DFT results

* the reaction H2* → 2 H* on Ir(211) precovered with 2.2 (MeCp) per nm², 1.82 nm² cell: RPBE//rev-vdW-DF2 (remark: the barrier may be too high, as the path starts above the reactants' lowest state; the saddle is mainly another motion than the bond's breaking) reverse activation barrier from the separately adsorbed products 1.41 eV, transition-state energy referenced to the vapor-phase reactant 0.87 eV
* elementary step SiH4* → SiH3* + H* on Si-covered Mo(321) with 5.4 preadsorbed Si atoms per nm², surface cell area 1.11 nm²: r2SCAN+rVV10//rev-vdW-DF2 (remark: the same calculation in rev-vdW-DF2 missed its lab check on clean surfaces' barriers; an adsorbed state may be short-lived) reverse activation barrier from the separately adsorbed products 1.10 eV
* splitting of adsorbed SiHCl3 into adsorbed SiHCl2 and one chlorine adatom on Si-terminated TaSi2(10-12) with silicon predeposited at an areal density of 11.8 atoms/nm², surface cell area 1.53 nm²: RPBE//rev-vdW-DF2 reverse activation barrier from the separately adsorbed products 2.20 eV, transition-state energy referenced to the vapor-phase reactant 1.28 eV
* the reaction SiH4* → SiH3* + H* on Co/Si-terminated CoSi(100) precovered with 0.6 iPr-dad per nm², 1.56 nm² cell, iPr-dad: 1,4-diisopropyl-1,4-diazabutadiene: optB88-vdW//rev-vdW-DF2 (remark: the same calculation in rev-vdW-DF2 missed its lab check on clean surfaces' barriers; the saddle has no imaginary mode on a rigid slab; the saddle is mainly another motion than the bond's breaking) reverse activation barrier from the separately adsorbed products 0.55 eV, transition-state energy referenced to the vapor-phase reactant -1.01 eV
* reaction Si3H8* + Cl* → SiH3SiH2SiH2* + HCl* on Ru/Si-terminated CsCl-type RuSi(110) precovered with 7.2 Cl per nm², surface cell area 0.97 nm²: rev-vdW-DF2 (remark: this method missed its lab check on clean surfaces' barriers; an adsorbed state may be short-lived; the surface itself rearranges; the layer rearranges into a higher form than its reference, and a lower one may exist; the barrier may be too high, as the path starts above the reactants' lowest state; the barrier may be too low, as DFT didn't follow the whole path) reverse activation barrier from the separately adsorbed products 1.54 eV
* reaction Co(acac)3* → Co(acac)2* + acac* on Si-terminated CoSi2(111) precovered with 4.0 Si per nm², 1.49 nm² cell, acac: acetylacetonate: optB88-vdW//rev-vdW-DF2 (remark: the same calculation in rev-vdW-DF2 missed its lab check on clean surfaces' barriers; the surface itself rearranges; DFT didn't follow the whole path) reverse activation barrier from the separately adsorbed products 1.53 eV
* the reaction CuI* + Al* → AlI* + Cu* on Al-terminated θ-CuAl2(001) precovered with 15.7 Al per nm², 1.46 nm² cell: rev-vdW-DF2 (remark: this method missed its lab check on clean surfaces' barriers; the surface itself rearranges; an adsorbed state may be short-lived; the barrier may be too low, as DFT didn't follow the whole path; DFT didn't follow the whole path) reverse activation barrier from the separately adsorbed products 0.56 eV
* SiH2I2(ads) → SiH2I(ads) + I(ads) on Si-terminated PtSi(011), axes b < a < c, at an Pt precoverage of 17.7 nm⁻², surface cell area 1.58 nm²: RPBE//rev-vdW-DF2 (remark: the surface itself rearranges; an adsorbed state may be short-lived; the saddle is mainly another motion than the bond's breaking; further bonds break past the saddle) reverse activation barrier from the separately adsorbed products 1.83 eV
* reaction Si2H6* → SiH3SiH2* + H* on Si-terminated NiSi2(111) precovered with 1.7 PF3 per nm², surface cell area 1.15 nm²: rev-vdW-DF2 (remark: this method missed its lab check on clean surfaces' barriers; an adsorbed state may be short-lived) reverse activation barrier from the separately adsorbed products 1.39 eV
* decomposition of Si3H8* to SiH3SiHSiH3* + H* over silicon-terminated Mo3Si(110) with preadsorbed fluorine (14.8 atoms/nm²), surface cell area 1.35 nm²: rev-vdW-DF2 (remark: this method missed its lab check on clean surfaces' barriers; the surface itself rearranges; the layer rearranges into a lower form than its reference; counts from the reactant's rearranged layer; may include a further rebuilding of the surface) reverse activation barrier from the separately adsorbed products 0.94 eV
* step H2* + F* → HF* + H* on Al/Rh-terminated RhAl(110) at a pre-existing F coverage of 9.9 per nm², surface cell area 1.01 nm²: RPBE//rev-vdW-DF2 (remark: the surface itself rearranges; the layer rearranges into a lower form than its reference; the layer has a lower arrangement that the search missed; the barrier may be too high, as the path starts above the reactants' lowest state; the search may have missed a lower arrangement of the layer; may include a further rebuilding of the surface; only an estimate, as no saddle converged) reverse activation barrier from the separately adsorbed products 0.88 eV
* elementary step CH3CH2OH* → CH3CHOH* + H* on CH2CHCH2-covered Ru(0001) with 2.9 preadsorbed CH2CHCH2 per nm², surface cell area 1.02 nm²: RPBE//rev-vdW-DF2 reverse activation barrier from the separately adsorbed products 0.78 eV
* dissociation of adsorbed Si2H6 into 2 adsorbed SiH3 on Rh(211) at a Cl precoverage of 5.6 nm⁻², surface cell area 1.07 nm²: rev-vdW-DF2 (remark: this method missed its lab check on clean surfaces' barriers; an adsorbed state may be short-lived; the path may rise further; only an estimate, as no saddle converged; the top lies below the separated reactants or products) reverse activation barrier from the separately adsorbed products 3.94 eV
* SiH3Cl* → SiH2Cl* + H* step on Ni-terminated δ-Ni2Si(100), indexed with b < a < c, at an Cl precoverage of 5.7 nm⁻², surface cell area 1.05 nm²: r2SCAN+rVV10//rev-vdW-DF2 (remark: the same calculation in rev-vdW-DF2 missed its lab check on clean surfaces' barriers; the barrier may be too high, as the path starts above the reactants' lowest state) reverse activation barrier from the separately adsorbed products 0.65 eV, transition-state energy referenced to the vapor-phase reactant -1.35 eV, transition-state destabilization relative to the clean surface, both energies referenced to the gas (positive = less stable) 0.73 eV
* the reaction NH* → H* + N* on Al/Co-terminated CoAl(110) precovered with 6.6 Al(CH3) per nm², 0.91 nm² cell: optB88-vdW//rev-vdW-DF2 (remark: the same calculation in rev-vdW-DF2 missed its lab check on clean surfaces' barriers; the barrier may be too high, as the path starts above the reactants' lowest state; the layer rearranges into a higher form than its reference, and a lower one may exist) reverse activation barrier from the separately adsorbed products 1.52 eV, transition-state destabilization relative to the clean surface, both energies referenced to the gas (positive = less stable) 1.12 eV
* Si3H8(ads) → SiH3SiH2(ads) + SiH3(ads) on Si-terminated WSi2(112) (tetragonal phase) precovered with 4.8×10¹⁴ CH3 per cm², surface cell area 1.24 nm²: rev-vdW-DF2 (remark: this method missed its lab check on clean surfaces' barriers; the layer rearranges into a higher form than its reference, and a lower one may exist; the barrier may be too high, as the path starts above the reactants' lowest state; DFT didn't follow the whole path) reverse activation barrier from the separately adsorbed products 1.22 eV